- Ga₇As₅Sb₂ (I4̄m2): PET-OMat-S (machine-learned potential) lowest ω_opt(Γ) (< 0 if imaginary) 41.16 cm⁻¹, isotropic average of the lattice thermal conductivity tensor at room temperature 14.74 W/mK, phonon thermal conductivity κph in the plane normal to c at room temperature 17.12 W/mK, directionally averaged lattice thermal conductivity at room temperature without isotope scattering 14.96 W/mK